| Compound | Symmetry | Theory | Result |
|---|---|---|---|
| monoclinic K3LaY2Te6 | C2/m, monoclinic | DFT-PBEsol | polycrystalline shear wave velocity 1.911 km/s; Debye temperature from elastic constants 192.4 K; hole effective mass (harmonic mean over directions) 0.362 m0 |
| MgCd2HgTe4 | Pm | DFT (r2SCAN) | formation enthalpy -0.59 eV per atom |
| cubic AuRhCuZn | F-43m, cubic | MS2 | mean density of states in a window of roughly ±0.2 eV centred on EF 0.212 states/eV per atom; average Fermi velocity 8.166 10⁵ m/s |
| monoclinic Cs2K2Cd4AsP3 | Cm, monoclinic | hybrid DFT (HSE06) | calculated band gap 0.80 eV |